Calculated properties

## ThAu2P2 in P-3m1
r2SCAN meta-GGA results
conduction-band effective mass: 0.25 mₑ

## KUI2Br8 in P-1
r²SCAN+rVV10 results
conduction-band effective mass: 3.80 mₑ

## Ra3Fe3TaSi2O14 in P321
r²SCAN+U results
conduction-band effective mass: 13.00 mₑ

## Na2AgCrBr6 in R3
r²SCAN+U+rVV10 results
conduction-band effective mass: 1.50 mₑ

## Li4ZnSe3 in Cc
r2SCAN meta-GGA results
conduction-band effective mass: 0.33 mₑ

## Rb3Na3CdBr8 in R-3m
r²SCAN+rVV10 results
conduction-band effective mass: 0.48 mₑ

## C11H8IN3O2 in P-1
r²SCAN+rVV10 results
conduction-band effective mass: 6.90 mₑ

## LaAuTe2 in Pm
r²SCAN+rVV10 results
conduction-band effective mass: 0.48 mₑ

## LiSrAcS3 in P21/m
r²SCAN+rVV10 results
conduction-band effective mass: 0.53 mₑ

## C8H9NOS in P-1
r²SCAN+rVV10 results
conduction-band effective mass: 6.40 mₑ

## Sr5As3H in P63/mcm
r²SCAN+rVV10 results
conduction-band effective mass: 0.80 mₑ

## Cs2NaTmBr6 in Fm-3m
r²SCAN+rVV10 results
conduction-band effective mass: 1.40 mₑ

## PbTi(BO3)2 in R-3
r2SCAN meta-GGA results
conduction-band effective mass: 3.90 mₑ

## C10H12Se4 in P21/c
r²SCAN+rVV10 results
conduction-band effective mass: 2.20 mₑ

## Rb3VS4 in Pnma
r²SCAN+rVV10 results
conduction-band effective mass: 3.00 mₑ

## Zr3Pd4Sb4 in I-42m
r2SCAN meta-GGA results
conduction-band effective mass: 0.84 mₑ